First-principles data

Crystal & System & Functional & Remark & Result \\
\hline
amorphous Ga-Zn-O with Ga:Zn = 2:1 & Ga atom (bonded to 4 O; 3.06 Å from the defect) at an O vacancy (charge 0; the missing O was bonded to 2 Ga and 1 Zn; nearest metals Ga at 1.4 Å, Ga at 1.7 Å, Zn at 2.3 Å, Ga at 3.1 Å and Ga at 3.1 Å) & r2SCAN meta-GGA & such values missed their lab check; a learned potential made the glass & gallium-71 quadrupolar coupling C_Q 8.2 MHz; asymmetry parameter of the nuclear quadrupole interaction 0.71 \\
amorphous Ga-Zn-O with Ga:Zn = 1:5 & Ga atom (with a share of the trapped electrons; neighbours O at 1.86, 1.87 and 1.88 Å; nearest metal Ga at 2.51 Å; 1.58 Å from the defect) at an O vacancy (charge 0; the missing O was bonded to 2 Ga and 1 Zn; nearest metals Ga at 1.6 Å, Ga at 1.8 Å, Zn at 2.5 Å, Zn at 3.0 Å and Zn at 3.4 Å) & LAK on r2SCAN geometries & such values missed their lab check; a learned potential made the glass & gallium-71 quadrupolar coupling C_Q -11.9 MHz; asymmetry parameter of the nuclear quadrupole interaction 0.27 \\
amorphous In-Ga-Zn oxide (In:Ga:Zn = 3:1:1) & Ga atom (bonded to 4 O at 1.79 to 1.87 Å), defect-free, quenched sample 8 & r2SCAN meta-GGA & such values missed their lab check; a learned potential made the glass & gallium-71 quadrupolar coupling C_Q 12.7 MHz; asymmetry parameter of the nuclear quadrupole interaction 0.23 \\
amorphous In-Ga-Zn oxide (In:Ga:Zn = 1:2:1) & Ga atom (bonded to 5 O; 3.84 Å from the defect) at an O vacancy (charge +2; the missing O was bonded to 1 In and 2 Ga; nearest metals Ga at 2.1 Å, Ga at 2.3 Å, In at 3.2 Å, In at 3.4 Å and Ga at 3.5 Å) & LAK on r2SCAN geometries & such values missed their lab check; a learned potential made the glass; the structure isn't a minimum in HSE06; includes a lasting rearrangement of the glass & gallium-71 quadrupolar coupling C_Q -18.0 MHz \\
amorphous mixed oxide of indium, gallium and zinc in the atomic proportions 1:3:2 & Ga atom (bonded to 4 O at 1.83 to 1.94 Å), sample 6, generated by quenching, no defect introduced & r2SCAN meta-GGA & such values missed their lab check; a learned potential made the glass & gallium-71 quadrupolar coupling C_Q 21.6 MHz; asymmetry parameter of the nuclear quadrupole interaction 0.05 \\
amorphous In-Ga-O with In:Ga = 1:1 & Ga atom (bonded to 5 O; 2.63 Å from the defect) at an O vacancy holding one H (charge +1; as H on metal; the missing O was bonded to 2 In and 2 Ga; nearest metals Ga at 1.6 Å, In at 2.2 Å, In at 2.3 Å, Ga at 2.6 Å and Ga at 3.6 Å) & HSE06 on r2SCAN geometries & such values missed their lab check; a learned potential made the glass & gallium-71 quadrupolar coupling C_Q 23.7 MHz \\
amorphous Ga-Zn oxide (Ga:Zn = 5:1) & Ga atom (bonded to 5 O at 1.82 to 2.31 Å), defect-free, quenched sample 4 & HSE06 on r2SCAN geometries & such values missed their lab check; a learned potential made the glass & gallium-71 quadrupolar coupling C_Q 24.4 MHz \\
amorphous mixed oxide of indium, gallium and zinc in the atomic proportions 2:3:1 & Ga atom (bonded to 4 O; to 5 O without the defect; 3.02 Å from the defect) at interstitial H (charge +1; as a hydroxyl; nearest metals Ga at 2.4 Å, Ga at 2.6 Å, In at 2.7 Å, Ga at 2.8 Å and Ga at 3.0 Å) & r2SCAN meta-GGA & such values missed their lab check; a learned potential made the glass & gallium-71 quadrupolar coupling C_Q 10.2 MHz; asymmetry parameter of the nuclear quadrupole interaction 0.28 \\
amorphous In-Ga-O with In:Ga = 1:2 & Ga atom (bonded to 4 O; 3.08 Å from the defect) at an O vacancy holding one H (charge -1; as H on metal; the missing O was bonded to 1 In and 2 Ga; nearest metals Ga at 1.6 Å, In at 1.7 Å, Ga at 2.1 Å, Ga at 3.2 Å and Ga at 3.8 Å) & r2SCAN meta-GGA & such values missed their lab check; a learned potential made the glass; metals trap two of the electrons, and in HSE06 such forms are almost never as stable as charge +1 & gallium-71 quadrupolar coupling C_Q 18.6 MHz; asymmetry parameter of the nuclear quadrupole interaction 0.86 \\
amorphous Ga2O3 & Ga atom (bonded to 5 O at 1.84 to 2.04 Å), defect-free, quenched sample 8 & HSE06 on r2SCAN geometries & such values missed their lab check; a learned potential made the glass & gallium-71 quadrupolar coupling C_Q 23.7 MHz \\
amorphous In-Ga-O with In:Ga = 1:5 & Ga atom (bonded to 4 O; 3.95 Å from the defect) at an O vacancy (charge +2; the missing O was bonded to 3 Ga; nearest metals Ga at 2.0 Å, Ga at 2.0 Å, Ga at 2.3 Å, Ga at 2.8 Å and Ga at 3.0 Å) & LAK on r2SCAN geometries & such values missed their lab check; a learned potential made the glass & gallium-71 quadrupolar coupling C_Q 15.7 MHz \\
InGaZnO$_{4}$ (amorphous, low density, 5.53 g/cm³) & Ga atom (bonded to 4 O; 3.54 Å from the defect) at an O vacancy with one H 2.6 Å away (charge -1; as H on metal; the missing O was bonded to 2 In and 1 Zn; the metals nearest to the vacant site are In at 1.5 Å, In at 1.9 Å, Zn at 3.3 Å, Zn at 3.4 Å and Zn at 3.5 Å) & LAK on r2SCAN geometries & such values missed their lab check; a learned potential made the glass; the structure isn't a minimum in HSE06; metals trap two of the electrons, and in HSE06 such forms are almost never as stable as charge +1 & gallium-71 quadrupolar coupling C_Q 13.7 MHz \\
amorphous In-Ga-Zn oxide (In:Ga:Zn = 1:4:1) & Ga atom (bonded to 4 O at 1.82 to 1.87 Å) (the lower in coupling of 2 such), defect-free, quenched sample 8 & r2SCAN meta-GGA & such values missed their lab check; a learned potential made the glass & gallium-71 quadrupolar coupling C_Q -4.8 MHz; asymmetry parameter of the nuclear quadrupole interaction 0.87 \\
amorphous mixed oxide of indium, gallium and zinc in the atomic proportions 5:1:3 & Ga atom (bonded to 4 O; 3.15 Å from the defect) at an O vacancy (charge +2; the missing O was bonded to 2 In and 2 Zn; nearest metals Zn at 1.8 Å, Zn at 2.0 Å, In at 2.4 Å, In at 2.4 Å and Ga at 3.1 Å) & LAK on r2SCAN geometries & such values missed their lab check; a learned potential made the glass; includes a lasting rearrangement of the glass & gallium-71 quadrupolar coupling C_Q 21.4 MHz \\
amorphous mixed oxide of indium, gallium and zinc in the atomic proportions 3:2:1 & Ga atom (bonded to 4 O; to 5 O without the defect; 3.38 Å from the defect) at an O vacancy holding one H (charge -1; as H on metal; the missing O was bonded to 1 In, 1 Ga and 1 Zn; nearest metals Zn at 1.9 Å, Ga at 1.9 Å, In at 2.2 Å, Ga at 3.2 Å and In at 3.7 Å) & LAK on r2SCAN geometries & such values missed their lab check; a learned potential made the glass; metals trap two of the electrons, and in HSE06 such forms are almost never as stable as charge +1 & gallium-71 quadrupolar coupling C_Q 22.3 MHz \\
amorphous In-Ga oxide (In:Ga = 2:1) & Ga atom (bonded to 4 O; 3.54 Å from the defect) at an O vacancy holding two H (charge 0; as two H on metals; the missing O was bonded to 2 In and 1 Ga; nearest metals Ga at 1.9 Å, In at 2.0 Å, In at 2.1 Å, In at 3.4 Å and In at 3.8 Å) & LAK on r2SCAN geometries & such values missed their lab check; a learned potential made the glass; the structure isn't a minimum in HSE06; includes a lasting rearrangement of the glass; the sign means little, as η is near 1 & gallium-71 quadrupolar coupling C_Q -18.5 MHz \\